[GGA-PBE] NaYZr2O6 (sodium yttrium zirconium oxide) (space group Amm2, no. 38), Amm2 symmetry before relaxation: mean atomic volume = 14 Å3/atom
[GGA-PBEsol] Mg-Ag compound Mg3Ag13 (space group P4mm, no. 99), (001) biaxial strain, ε = -1%: out-of-plane strain normal to (001) = 1.211 %
[GGA-PBEsol] MgCd2BeS4 (space group P3m1): calculated direct band gap = 1.696 eV
[GGA-PBE] CoNi3Si8 (cobalt nickel silicide) (space group Pm-3m, no. 221), -1.5% biaxial strain in (111), no Poisson relaxation: mean nearest-neighbour distance = 2.305 Å, shortest Ni–neighbor distance in the first coordination shell = 2.320 Å, longest Ni bond length in the first coordination shell = 2.336 Å
[SCAN] Heusler Li2NaSb: E_f = -0.7 eV atom⁻¹
[rSCAN] Pb2HfSnO6 (lead hafnium tin oxide) (space group P4/mmm, no. 123): calculated electronic band gap = 3.0 eV
[GGA-PBE] TaVO5 (tantalum vanadium oxide) (space group C2/m, no. 12): E_f = -2.5 eV atom⁻¹
[MACE-MPA-0 (machine-learned potential)] Ta3Al3C5 (tantalum aluminum carbide) (space group P63/mmc, no. 194), at a pressure of 10 GPa: mean atomic volume = 11 Å3/atom